Simulation summary

At the r2SCAN level, the (10-10) facet of IrTiP (space group P-62m) (21.5 Å film) shows a mean nearest-neighbour (NN) spacing of 2.409 Å, a slab thickness d between the centres of the outermost atoms of 20.24 Å and a minimum interatomic distance of 2.309 Å.
According to r2SCAN, a neutral Mg vacancy (site 1 of 3) in Mg5Y3 (space group Cmmm) (32-atom cell) has a maximum host-atom displacement Δr_max of 0.358 Å.
According to r2SCAN+D3(BJ), a neutral Ga-on-P antisite (Ga(P)) in GaIn2PSb2 (space group P3m1) (24-atom cell, from the pure elements) has an E_form of 1.62 eV.
According to r2SCAN, the (11-20) facet of KTe (space group P6_3/mmc) (11.1 Å film) has an ionization energy of 3.71 eV.
At the r2SCAN+D3(BJ)-ATM level, the (010) facet of Sr2ZnNBi (space group P2_1/m) (4.2 Å film) shows an ionization energy of 2.50 eV.
According to PBEsol, a La atom occupying a Sr lattice site (La(Sr)) (site 2 of 2) in Al3ZnSr2 (space group Cm) (1 in 8) has a DOS within ~0.4 eV of E_F of 0.414 states/eV per atom.
At the SevenNet-0 (machine-learned potential) level, Ag2Cu2Pd (space group Amm2) shows a K_0 of 121 GPa.
According to HSE06, As substituting for Se in Cd2ZnSeTe2 (space group Cm) (1 in 6) has a theoretical widest band gap in the vicinity of the Fermi level of 1.459 eV and a theoretical energy separation between the highest filled and lowest empty states of 0.000 eV.
At the PET-OMat-S (machine-learned potential) level, a Pb atom occupying an In lattice site (Pb(In)) in InRuLa3 (space group R3c) (1 in 6) shows a ΔE_sub of -0.26 eV.
According to HSE06, PtBa6Sb2 (space group P31m) has a DOS within ~0.4 eV of E_F of 0.737 states/eV per atom.
According to r2SCAN, SnVS2Se2 (space group Pm) has a DOS within ~0.2 eV of E_F of 0.391 states/eV per atom, a degree of spin polarisation around E_F of 69.97 % and a largest local magnetic moment (spin contribution) of 1.326 μ_B.
According to PBEsol, a neutral Sc-on-Zr antisite (Sc(Zr)) in SnZrScC (space group P-6m2) (32-atom cell) has a DOS within ~0.4 eV of E_F of 0.358 states/eV per atom.
At the MACE-MPA-0 (machine-learned potential) level, a neutral vacancy on the P sublattice (V(P)) (9-fold site) in CoNbP (space group P31m) (27-atom cell, from the pure elements) shows an E_form of 3.01 eV.
At the r2SCAN level, a Ge atom occupying a Ga lattice site (Ge(Ga)) in Al3GaP3As (space group Cm) (1 in 4) shows a theoretical widest band gap in the vicinity of the Fermi level of 1.654 eV and a theoretical energy separation between the highest filled and lowest empty states of 0.000 eV.
At the PBEsol level, Sb substituting for Rh in VRh3 (space group Pm-3m) (1 in 24) shows a ΔE_sub of 0.19 eV.
At the HSE06 level, the (110) facet of AlFeMn (space group I4mm) (9.4 Å film) shows a net magnetic moment μ of 1.99 Bohr magnetons per atom.
At the r2SCAN level, Hf3ZrSe8 (space group P1) shows an atomic volume of 22.9 Å3/atom.
At the r2SCAN+rVV10 level, PdCuIn4 (space group P4/mmm) (remark: doubtful) shows a DOS within ~0.4 eV of E_F of 0.340 states/eV per atom.
At the HSE06 level, a Mn atom occupying a Sb lattice site (Mn(Sb)) (site 4 of 4) in Sb4Te3 (space group C2/m) (1 in 24) (remark: doubtful: it includes the strain energy of another functional's geometry) shows a ΔE_sub of -1.16 eV.
At the r2SCAN level, a Bi atom occupying a Mg lattice site (Bi(Mg)) in InAgMg2S4 (space group I-42m) (1 in 10) (remark: doubtful: the moment doesn't fit the electron count, so bands are partly filled on this k-mesh) shows a total spin magnetic moment of the cell of 0.750 μ_B and a largest local magnetic moment (spin contribution) of 0.197 μ_B.
At the r2SCAN level, NiHf3C (space group Cmcm) shows an atomic volume of 16.0 Å3/atom.
At the r2SCAN level, a (110)-cut slab of ZnIrMnTi (about 8 Å thick, with Ta for the outermost Ti) (remark: doubtful) shows a work function of 4.63 eV.
According to HSE06, the (110) facet of CuPt2Co2 (space group Imm2) (8.5 Å film) (remark: doubtful: it includes the strain energy of another functional's geometry) has a γ_surf of 1.34 J/m2.
According to PBEsol, Pd2IrTe6 (space group P-31m) has a C33 of 79.88 GPa, a C44 of 32.25 GPa, a ν (Hill average) of 0.299, a v_L (polycrystal) of 3.489 km s⁻¹, an isotropic aggregate V_S of 1.869 km s⁻¹ and a θ_D from the mean sound velocity of 215.7 K.
According to mBEEF, the (010) facet of In4Au3Sb2 (space group Immm) (4.7 Å film) (remark: doubtful: it includes the strain energy of another functional's geometry) has a γ_surf of 0.44 J/m2.
At the HSE06 level, the (100) facet of Ni7Pd3 (space group C2/m) (12.7 Å film) shows a work function of 4.10 eV.
At the LDA level, the (110) surface of FeCoNi3 (space group I4mm) (6.9 Å film) shows a theoretical band gap of 0.00 eV.
According to r2SCAN, Ga3IrMg3Ge2 (space group P-62m) has a formation energy from the elements of -0.34 eV atom⁻¹.
According to PBEsol0, neutral interstitial Mg (Mg(i)) in Zn3MgSeTe3 (space group Pmm2) (32-atom cell) has a theoretical widest band gap in the vicinity of the Fermi level of 1.873 eV and a theoretical energy separation between the highest filled and lowest empty states of 1.873 eV.
At the PBEsol level, the (0001) surface of Pt2ZnGe2 (space group P-3m1) (10.3 Å film) shows a DOS within ~0.2 eV of E_F of 0.223 states/eV per atom.
According to PBEsol, AlMoV6 (space group Pm-3) has a DOS within ~0.4 eV of E_F of 1.047 states/eV per atom.
According to PBEsol, the (001) facet of NiSbTe (space group P2_13) (12.5 Å film) has a DOS within ~0.2 eV of E_F of 0.480 states/eV per atom.